[r2SCAN+rVV10] rhombohedral SrCa3Br8 (space group No. 166): area-normalized exfoliation energy = 9.9 meV/Å^2, exfoliation energy = 53 meV/atom, ionization potential (IP) of the isolated layer = 7.98 eV, electron affinity of the monolayer = 2.40 eV
[RPA+ on HSE06's orbitals] bulk 2H-MoS2, N_i diffusion, neutral, unpaired electrons: 1 (remark: The program warned of gap_may_close and lost_moment; this method missed its lab check): activation energy for migration in the (0 0 1) plane = 2.45 eV
[r2SCAN] orthorhombic Fe5Pt(010) surface (space group No. 65), FePt-terminated, with 2 Fe beneath and, on the other side, terminated by 2 Fe, with 2 Fe beneath: mean E_surf = 2.55 J m⁻², average isotropic surface stress (positive = tensile) = 2.5 N/m
[HSE06] Si, sulfur-nickel pair (S_Si–Ni_i) (remark: S_Si–Ni_i(-1) has rearranged away from the named sites; shallow levels aren't counted): lowest stable charge state q_min = -1 e
[r2SCAN+rVV10 with HSE06 band edges] rhombohedral CdInAsS (space group No. 160), sulfur monovacancy: ZPL (h⁺ capture at q = +1) = 0.54 eV, Franck-Condon shift dFC for capture of a hole by a center of charge +1 = 0.76 eV, avg. phonon energy (h⁺ capture at q = +1) = 10 meV, lower-bound Huang-Rhys factor for capture of a hole by the defect with charge +1 = 73.9, classical energy barrier for hole capture by multiphonon emission at charge +1 = 0.02 eV
[DD-RSH-CAM] monoclinic C6H4N4O3Zn (space group No. 14), oxygen-site chlorine, site 4e at 0.29 0.55 0.7: ε(0/+1) − Ev = 2.54 eV, Ec − ε(0/+1) = 3.47 eV, ε(-1/0) − Ev = 2.85 eV, Ec − ε(-1/0) = 3.15 eV
[r2SCAN] tetragonal BaZn2P2(103) surface (space group No. 139), Zn-terminated, with P beneath: direction-averaged surface stress (tensile positive) = 0.9 N/m
[r2SCAN] delafossite LaCuO2, neutral oxygen monovacancy, O-rich: defect formation energy (no ionic relaxation) = 5.75 eV, total magnetic moment change ΔM = 0.0 μB
[HSE06] rhombohedral LaAlO3, C_i diffusion, -2 charge state: 3D migration energy barrier Em = 2.24 eV
[r2SCAN] L12 ZrPt3 (space group Pm-3m), (110) surface, ending in half a plane of Pt over ZrPt: out-of-plane displacement of outer platinum atoms (positive away from the slab centre) = -0.14 Å
[r2SCAN] monoclinic La2AgSn2(010) surface (space group No. 12), La2AgSn2-terminated, with La2AgSn2 beneath: out-of-plane displacement of outer lanthanum atoms (positive away from the slab centre) = -0.12 Å, out-of-plane displacement of outer silver atoms (positive away from the slab centre) = -0.08 Å
[r2SCAN] FeB-type ThSi(101) surface, terminated by a half layer of Th, with Th beneath and, on the other side, terminated by a half layer of Th, with Th and Si beneath: mean E_surf = 1.47 J m⁻², average isotropic surface stress (positive = tensile) = 1.9 N/m